DFT results

formula, theory, energy from the start [eV]
"AlN: AlN with 2 O added and 3 N removed, in charge state +2, structure f0d796", PBEsol, -1.21